DFT results

Q: What does DD-r2SCAN give for the Tc_Si defect in β-N₄Si₃ (lowest-energy configuration for each charge state) (remark: not checked against measurements)?
A: The relaxation volume for q = -1, E_F at the VBM is 8.6 Å3, the relaxation volume in charge state -1 with the Fermi level at the conduction band minimum is 6.3 Å3, the linear strain dependence of the formation energy under in-plane biaxial tension on (001), defect charge -1, Fermi level pinned at the valence band edge is -162 meV/%, the minimum ∂E_form/∂ε over orientations, uniaxial tension along [100] with lateral relaxation, charge state -1, Fermi level at E_v is -128 meV/% and the maximum strain derivative of the defect formation energy over orientations, uniaxial tension along [100], charge state -1, Fermi level at the VBM is -6 meV/%.

Task: estimate the HSE06 result for the Fᵢ–Fᵢ center in wurtzite GaN (lowest-energy configuration for each charge state) (remark: not checked against measurements).
Answer: relaxation volume for q = -1, E_F at the VBM 16.1 Å3, relaxation volume in charge state -1 with the Fermi level at the conduction band minimum 10.0 Å3, linear strain dependence of the formation energy under in-plane biaxial tension on (001), defect charge -1, Fermi level pinned at the valence band edge -131 meV/%, minimum ∂E_form/∂ε over orientations, uniaxial tension along [100] with lateral relaxation, charge state -1, Fermi level at E_v -50 meV/% and maximum strain derivative of the defect formation energy over orientations, uniaxial tension along [100], charge state -1, Fermi level at the VBM -33 meV/%

Q: What does r2SCAN give for Ti on Hf's site next to interstitial H in monoclinic HfO2 (P21/c) (in its lowest form at each charge) (remark: not checked against measurements)?
A: The relaxation volume of the defect with charge 0 is -2.2 Å3.

Q: What does HSE06 give for the Niᵢ defect in MgO (Fm3̄m, no. 225) (in the lowest-lying minimum on its diffusion path) (remark: not checked against measurements)?
A: The relaxation volume of the defect with charge 0 is 23.3 Å3.

Q: What does DD-r2SCAN give for the C_O–Hᵢ center in monoclinic O₂Zr (P2₁/c, no. 14) (lowest-energy configuration for each charge state) (remark: not checked against measurements)?
A: The relaxation volume for q = +1, E_F at the VBM is 1.9 Å3, the relaxation volume in charge state +1 with the Fermi level at the conduction band minimum is 2.2 Å3, the linear strain dependence of the formation energy under in-plane biaxial tension on (001), defect charge +1, Fermi level pinned at the valence band edge is -104 meV/% and the first derivative of the defect formation energy with respect to tensile strain, [100] uniaxial stress, q = +1, Fermi level pinned at the top of the valence band is -1 meV/%.

Q: What does r2SCAN give for the Si_Ir defect in AlIr (Pm3̄m, no. 221)?
A: The ΔV_rel, 216-site supercell is 2.4 Å3, the separation between the defect atom and its nearest Al neighbour is 2.61 Å and the QTAIM charge of the Si defect atom is -0.91 e.

Q: What does DD-r2SCAN give for C on O's site in bixbyite In2O3 (Ia-3) (in its lowest form at each charge) (remark: not checked against measurements)?
A: The relaxation volume for q = +2, E_F at the VBM is 12.6 Å3, the relaxation volume in charge state +2 with the Fermi level at the conduction band minimum is 23.9 Å3, the lowest (most negative or least positive) strain derivative of the formation energy among defect orientations, (001) biaxial tension, charge state +2, Fermi level at the valence band maximum is -237 meV/%, the max. slope of formation energy vs. (001) biaxial tensile strain across orientational variants of the defect, q = +2, E_F = VBM is -62 meV/%, the minimum ∂E_form/∂ε over orientations, uniaxial tension along [110] with lateral relaxation, charge state +2, Fermi level at E_v is -97 meV/% and the maximum strain derivative of the defect formation energy over orientations, uniaxial tension along [110], charge state +2, Fermi level at the VBM is 32 meV/%.

Task: estimate the PBEsol result for the Kᵢ defect in hexagonal La₂O₃ (P3̄m1, no. 164) (in the lowest-lying minimum on its diffusion path) (remark: not checked against measurements).
Answer: relaxation volume for q = +1, E_F at the VBM 12.2 Å3 and relaxation volume in charge state +1 with the Fermi level at the conduction band minimum 12.6 Å3